Simulation summary

Task: estimate the r2SCAN result for IrRhCo2Al4 (space group P4/mmm) (remark: doubtful).
Answer: density 8.662 g/cm3, average nearest-neighbor distance 2.514 Å, a-axis lattice constant 5.845 Å, lattice parameter c 5.846 Å, average nearest-neighbor distance around Rh (CN = 8) 2.558 Å and average nearest-neighbor distance around Ir (CN = 8) 2.532 Å